Formula & Space group & System & Functional & Density of states within about 0.4 eV of the Fermi level [states/eV per atom] \\
\hline
ordered Hf₀.₅Zr₀.₅S₁.₇₅Te₀.₂₅ & Pm, #6 & Se_S (site 3 of 7), 1 in 14 & r2SCAN meta-GGA & 0.134 \\